RPBE predicts that filled skutterudite LaFe4P12 (-2.4% strain along [111], no Poisson relaxation) has a D(E) averaged from about 0.4 eV below to about 0.4 eV above EF of 0.297 states/eV per atom.